DFT results

V2NbTa2C5 (space group Immm), (001) surface, 23.0 Å film by SevenNet-l3i5 (machine-learned potential) => surface energy γ 2.83 J/m2
trigonal Ta2Ti (space group P-3m1), (0001) surface plane, 11.3 Å film by DFT-PBE => electron work function 3.77 eV
tetragonal In2PAs (space group I-42d), (110) surface plane, 6.3 Å film by DFT-PBEsol => electron affinity χ 4.64 eV
Bi3SbSe4Te2, sheet by DFT-PBE => theoretical band gap Eg 0.92 eV